First-principles data

* Al1 Ga2 In1 S6 (Cm, No. 8), nanosheet, number of layers: 1: revPBE+D3(BJ) (remark: doubtful) E$_{vac}$ − E$_{CBM}$ 5.0 eV
* wurtzite AlAs (P63mc), (10-10) surface, 3.5 Å film: r2SCAN E$_{vac}$ − E$_{CBM}$ 3.0 eV; vs experimental value: AlAs (zincblende, F-43m): electron affinity 3.5 eV (298 K)
* As4 Ga5 P1 (11-20) surface (R3m, No. 160), 4.0 Å slab: r2SCAN+D3(BJ)-ATM E$_{vac}$ − E$_{CBM}$ 3.7 eV
* germanium (Ge) (Cmcm, No. 63), (001) slab, H-terminated 13.2 Å slab: PBE (remark: doubtful: the k-points may have missed a band edge, or a crossing of bands) E$_{vac}$ − E$_{CBM}$ 3.6 eV
* Al2 B3 Ga1 N3 P3 (10-10) surface (P31m, No. 157), 4.8 Å slab: PBE+D3(BJ) E$_{vac}$ − E$_{CBM}$ 4.0 eV
* Al2 B1 P3 (100) surface (I-4m2, No. 119), 3.6 Å slab: PBEsol E$_{vac}$ − E$_{CBM}$ 4.0 eV
* zinc blende indium(III) antimonide (110) surface (F-43m, No. 216), 11.7 Å slab: revPBE E$_{vac}$ − E$_{CBM}$ 3.9 eV; vs experimental value: electron affinity 4.59 eV (single crystal, (110) face, photoelectric threshold minus gap)
* As2 Cd1 Pb2 (100) surface (Cmc2$_1$, No. 36), 6.7 Å slab: PBE E$_{vac}$ − E$_{CBM}$ 3.9 eV
* 3R-molybdenum diselenide, nanosheet, number of layers: 1: rev-vdW-DF2 E$_{vac}$ − E$_{CBM}$ 4.0 eV
* Se1 Te1 W1, neutral Te vacancy in a sheet, 36 atoms per supercell: PBEsol (remark: doubtful) E$_{vac}$ − E$_{CBM}$ 4.3 eV
* Ge1 S8 Si1 Sn2, nanosheet: PBE E$_{vac}$ − E$_{CBM}$ 5.7 eV
* gallium sesquisulfide (Ga$_2$S$_3$) (R-3, No. 148), (11-20) slab, 9.3 Å slab: PBE (remark: doubtful: the cells may differ in a second way, such as a distortion that only some of them made, so their differences needn't come from the stated change) E$_{vac}$ − E$_{CBM}$ 5.2 eV
* Al1 In2 N4 Sc1, (010) surface slab, ca. 8 Å thick, in the ordered crystal's own setting, outermost N sites occupied by Sb: PBEsol E$_{vac}$ − E$_{CBM}$ 4.4 eV
* Ge1 O4 Si1 (001) surface (P2$_1$/c, No. 14), 7.0 Å slab: HSE06@PBE E$_{vac}$ − E$_{CBM}$ 3.7 eV
* F1 H3 Tl4, nanosheet: revPBE (remark: doubtful) E$_{vac}$ − E$_{CBM}$ 3.2 eV
* Al1 As3 In2 (100) surface (Imm2, No. 44), 6.3 Å slab: PBEsol E$_{vac}$ − E$_{CBM}$ 4.7 eV